Formula & Symmetry & experiment & Method & Result \\
\hline
Sr$_{3}$MoO$_{6}$ & R$\bar{3}$ & - & r2SCAN shifted to the HSE06 gap & zero-frequency electronic refractive index 2.01; clamped-ion dielectric permittivity ε(∞) 4.05; refractive index n (λ = 589 nm) 2.09; long-wavelength birefringence 0.027; birefringence (λ = 589 nm) 0.030; constringence 18 \\
Cu$_{2}$MgIn$_{2}$S$_{5}$ & Cm & - & HSE06 & calculated E$_{gap}$ 1.3 eV \\
MoCr2Si6 & C222 & - & r²SCAN & average Bader volume of Mo 13.9 Å³; average Bader volume of Cr 10.1 Å³; average Bader volume of Si 12.6 Å³ \\
LaPd$_{5}$In$_{2}$ & Immm & - & r²SCAN & average Bader volume of La 19.7 Å³; average Bader volume of Pd 19.8 Å³; average Bader volume of In 19.4 Å³ \\
NaTi$_{5}$Se$_{8}$ & C2/m & - & r²SCAN & Pugh's ratio B/G 1.71; longitudinal acoustic velocity 4.27 km/s; v$_{t}$ 2.45 km/s; average speed of sound 2.72 km/s; Debye temperature (Θ$_{D}$) 291 K; minimum lattice thermal conductivity 0.66 W m⁻¹ K⁻¹ \\
Sc2S3 & R-3 & Sc2S3 (Fddd): formation enthalpy -1171.5 kJ/mol (298 K) & r²SCAN & enthalpy of formation -2.2 eV per atom \\
C$_{8}$H$_{18}$Cd$_{2}$Cl$_{4}$N$_{2}$O$_{6}$ & P2$_{1}$/c & - & r2SCAN+rVV10 & m$_{e}$* (12° from [001]) 0.71 m0; electron effective mass at 12° from the normal to the bc plane 1.1 m0; electron effective mass along b 2.5 m0 \\
Ba$_{3}$GaAs$_{3}$ & Cmce & - & r2SCAN+rVV10 & Ba 5p PDOS per atom integrated over occupied states 6.0; centroid of the occupied Ba 5p PDOS (E$_{VBM}$ = 0) -13.18 eV; Ga 4s PDOS per atom integrated over occupied states 1.1; centroid of the occupied Ga 4s PDOS (E$_{VBM}$ = 0) -6.71 eV; Ga 4p PDOS per atom integrated over occupied states 2.1; As 4s PDOS per atom integrated over occupied states 1.7 \\
AgIn$_{2}$ & I4$_{1}$/amd & - & r²SCAN & Im ε$_{inter}$ at ħω = 0.5 eV 132; Im ε$_{inter}$ at ħω = 0.75 eV 84; Im ε$_{inter}$ at ħω = 1 eV 65; Im ε$_{inter}$ at ħω = 1.25 eV 45; Im ε$_{inter}$ at ħω = 1.5 eV 36; Im ε$_{inter}$ at ħω = 2 eV 18 \\
Rb2TlPuO6 & I4/mmm & - & r²SCAN & magnitude of m$_{s}$(Pu) with SOC 0.96 μB \\
La2Ir5P3 & Ibam & - & r²SCAN & real part of the dielectric function at 633 nm 1.5; ε″(633 nm) 19 \\
Ca$_{2}$Pt$_{3}$AuZn$_{4}$ & P$\bar{4}$m2 & - & r²SCAN & enthalpy of formation -0.7 eV per atom \\
Zr$_{2}$Co$_{6}$B & Fm$\bar{3}$m & - & r²SCAN & bulk modulus 210 GPa \\
ScHf$_{3}$ & Pmmn & - & r²SCAN & Hf–Hf nearest-neighbor distance 3.12 Å; nearest-neighbour bond length d(Sc–Hf) 3.13 Å \\
FePaV$_{2}$O$_{6}$ & P1 & - & HSE06 & maximum absolute site-projected moment within Fe spheres 3.42 μB; maximum absolute site-projected moment within V spheres 2.06 μB \\
La$_{2}$ScRhO$_{6}$ & P2$_{1}$/c & - & r²SCAN & average Bader volume of La 17.8 Å³; average Bader volume of Sc 8.0 Å³; average Bader volume of Rh 11.5 Å³; average Bader volume of O 12.2 Å³ \\
Ta$_{4}$ZnC$_{3}$ & P6$_{3}$/mmc & - & r²SCAN & Ta-5d N(E$_{F}$) per eV per Ta atom 0.13; Zn-3d N(E$_{F}$) per eV per Zn atom 0.005; C-2p N(E$_{F}$) per eV per C atom 0.015 \\
TiNb2O7 & Cm & - & r²SCAN & effective mass of holes in the b direction 4.0 m0 \\
ZrNbMn & I4mm & - & r²SCAN & niobium site moment -0.63 μB; manganese site moment 3.28 μB \\
CsMgPdF$_{6}$ & Imma & - & r²SCAN & cell volume per atom 16 Å^3/atom \\
MgFe$_{2}$B$_{4}$ & Immm & - & r²SCAN & single-crystal elastic constant C44 183 GPa; single-crystal elastic constant C55 179 GPa; single-crystal elastic constant C66 159 GPa \\
Zr$_{2}$IrAl$_{8}$ & P4/mmm & - & r²SCAN & nearest-neighbour bond length d(Ir–Al) 2.49 Å; Al–Al nearest-neighbor distance 2.73 Å; nearest-neighbour bond length d(Zr–Al) 2.90 Å \\
Li3PaHf2Se6 & C2/m & - & HSE06 & calculated E$_{gap}$ 0.0 eV \\
Ta$_{4}$Nb$_{3}$Mo$_{4}$ & C2/m & - & r²SCAN & intensity reflection coefficient at 450 nm 56 %; intensity reflection coefficient at 550 nm 59 %; intensity reflection coefficient at 633 nm 60 %; intensity reflection coefficient at 650 nm 60 % \\
FeRuIrAl & F$\bar{4}$3m & - & r²SCAN & average Fe Bader charge 0.76 e; average Ru Bader charge -0.99 e; average Ir Bader charge -1.91 e; average Al Bader charge 2.14 e \\
Sr$_{4}$PdTi$_{3}$O$_{12}$ & P$\bar{1}$ & - & r²SCAN & m*$_{h}$,∥c 40 m0; hole mass m$_{h}$ (⊥ to that direction) 2.5 m0 \\
Ba$_{6}$Y$_{2}$Ti$_{4}$O$_{17}$ & P6$_{3}$/mmc & - & r²SCAN & band-gap shift per unit pressure 10.8 meV/GPa; calculated V(dE_g/dV) -1.21 eV; calculated derivative of the smallest direct gap with respect to ln V -1.21 eV; bulk modulus (K) 112 GPa \\
GaBF$_{4}$ & I$\bar{4}$2m & - & r2SCAN shifted to the HSE06 gap & ordinary refractive index at 589 nm 1.54; refractive index along the c axis at 589 nm 1.55 \\
Mg14ZnNiO16 & P4/mmm & - & r2SCAN+U & m*$_{DOS}$ (electrons) 17 m0; effective density of states in the conduction band at 300 K 1.7e+21 per cm³; ΔE to next CB (same spin) 0.02 eV; hole effective mass m$_{h}$* 2.1 m0; density of states effective mass of holes 3.6 m0; valence-band effective DOS at 300 K 1.7e+20 per cm³ \\
Ca3Ni6Sb5 & Pmmn & - & r²SCAN & DOS at the Fermi level 0.59 per eV per atom \\
YAgP$_{2}$Se$_{6}$ & P$\bar{3}$1c & - & r2SCAN+rVV10 shifted to the HSE06 gap & ordinary refractive index at 589 nm 3.01; refractive index along the c axis at 589 nm 2.65 \\
LaAuGa & P-6m2 & - & r²SCAN & real part of the dielectric function at 633 nm -0.72; ε″(633 nm) 17 \\